Simulation summary

SevenNet-l3i5 (machine-learned potential) run on RhCoPt2 intermetallic (C2/m, #12) finished: volume = 14.5 Å³ per atom
PET-OMat-S (machine-learned potential) run on hexagonal sodium antimonide finished: lowest optical phonon at the zone centre (negative if imaginary) = 41.35 cm⁻¹
PET-OMAD-S (machine-learned potential) run on silver lead gold antimonide (Ag3Pb3AuSb) (Pmm2, #25) finished: volume = 23.3 Å³ per atom
DFT (PBE) run on MgCNi3 (Pm-3m), -2.4% biaxial strain in the (001) plane finished: density of states within about 0.2 eV of the Fermi level = 0.834 states/eV per atom